Task: estimate the r2SCAN on r2SCAN+rVV10 geometries result for a free-standing (111) film of 5 cation layers cut from cubic P-43m ZrO2 (with 4 H2O taken up on each face per 45 Å² cell) (remark: not checked against measurements; the film left that phase as it relaxed, and what it became depends on the search; some molecules are loosely bound and turn easily; sensitive to the arrangement of H).
Answer: vacuum-level difference ΔE_vac between the two sides (absolute value) 0.54 eV

Task: estimate the PBEsol on r2SCAN+rVV10 geometries result for a free-standing (111) slab of monoclinic (P21/c) Hf0.5Zr0.5O2 with 3 cation layers (Hf planes alternating with Zr planes, H2O coverage: 4 per 49 Å² cell on each face) (remark: not checked against measurements; sensitive to the arrangement of H).
Answer: vacuum-level difference ΔE_vac between the two sides (absolute value) 0.11 eV

Task: estimate the r2SCAN+rVV10 result for the 5-cation-layer unsupported (110) slab of polar Pmn2_1 HfO2 (orientation given for a 3.4 × 5.1 × 3.8 Å bulk cell, each surface with 2 NH in place of 2 O per 47 Å²) (remark: not checked against measurements; sensitive to the arrangement of H).
Answer: vacuum-level difference ΔE_vac between the two sides (absolute value) 0.01 eV and change in ionization potential relative to the bare film (from the bulk VBM, averaged over both surfaces) -0.95 eV

Q: What does PBEsol on r2SCAN+rVV10 geometries give for an unsupported (100) slab of rutile TiO2 (space group P42/mnm) containing 6 cation layers ((2×2) surface cell of 54 Å², 8 H2O adsorbed per side) (remark: not checked against measurements; some molecules are loosely bound and turn easily; sensitive to the arrangement of H)?
A: The vacuum-level difference ΔE_vac between the two sides (absolute value) is 0.02 eV.